DFT results

Q: What does ωB97M-V/SMD//B3LYP-D4 give for GeF3-H in water (before any attack on the bond shown by the dash)?
A: The Ge(central)–H(leaving) Wiberg index is 0.90, the net atomic charge of the germanium centre from intrinsic atomic orbitals is 1.72 e, the IAO charge on the leaving H is -0.04 e, the energy of the highest occupied molecular orbital is -13.341 eV and the lowest unoccupied molecular orbital (LUMO) energy (state may be diffuse) is 0.896 eV.

Q: What does PBE0-D3(BJ) give for the gas-phase reaction GeMe3(O2CH) → GeHMe3 + CO2 (remark: not checked against measurements)?
A: The single-step enthalpy barrier at 298 K is 186.1 kJ mol⁻¹ and the one-step entropy change on activation at 298 K and 1 bar is -4 J/(mol K).

Task: estimate the r2SCAN with HSE06 band edges result for B on In's site in wurtzite InN (space group P63mc) (with chemical potentials relative to the elements of -2.55 eV for B and 0 eV for In) (remark: an unsure finite-size correction; not checked against measurements).
Answer: defect formation energy ΔHD,q (q = +4, EF = EV) 1.80 eV, defect formation energy ΔHD,q (q = +3, EF = EV) 2.21 eV and defect formation energy ΔHD,q (q = +1, EF = EV) 2.58 eV

Task: estimate the r²SCAN result for V_O defect in amorphous In-Ga-Zn oxide, In/Ga/Zn = 1/4/1 (174-atom sample no. 6, Fermi level at the conduction band minimum, against ½O2) (remark: a learned potential made the glass; not checked against measurements).
Answer: formation energy E^f[X^q] of the lowest-energy site, q = +2 2.87 eV and formation energy E^f[X^q] of the lowest-energy site, q = 0 2.91 eV

Task: estimate the r2SCAN+rVV10 on rescaled rev-vdW-DF2 geometries result for the RuAl(100) slab with one B atom substituted at the Ru site 4.3 Å below its Al-terminated surface (B relaxes off the site) (remark: the same calculation in rev-vdW-DF2 missed its lab check on pure metals).
Answer: ΔE_sub (B from BH3(g) − 3/2 H2(g), Ru to Ru(s)) 1.37 eV

Task: estimate the r2SCAN with HSE06 band edges result for Pd in an interstitial position in c-indium oxide (remark: a further charge may be stable; a lower state may be missing).
Answer: most positive thermodynamically stable charge state 4 e and lowest stable charge state q 0.00 e

Task: estimate the GGA-PBEsol result for rutile TiO2 with 1 Ti replaced by Mg and 1 oxygen vacancy in a supercell of 8 formula units (lowest arrangement found, (101) film clamped to the lattice of IrO2, space group P1, the ideal rutile cell's axes, single domain at 0 K and fixed strain) (remark: the same calculation in r2SCAN+rVV10 missed its lab check; for one orientation of the dopants; the cell is polar, so this may be a frozen ferroelectric's response; undoped rutile TiO2 comes out much too soft).
Answer: lowest principal value of the static dielectric constant κ 63.6, median eigenvalue of the static permittivity tensor εs 78.6 and highest principal value of the static permittivity tensor 118

Q: What does RPBE + Boltzmann transport with electron-phonon scattering give for SrPb (space group Cmcm) (axes c < a < b) (remark: the same calculation in r2SCAN missed its lab check)?
A: The ρph along the a axis at 295 K is 40.6 uOhm cm, the b-axis phonon-limited resistivity at 295 K is 70.4 uOhm cm, the c-axis phonon-limited resistivity at 295 K is 28.3 uOhm cm, the electron-phonon resistivity ρe-ph at 295 K (inverse of the orientationally averaged conductivity) is 40.5 uOhm cm and the EMFP at 295 K (ρλ product / phonon-limited resistivity) is 8.20 nm.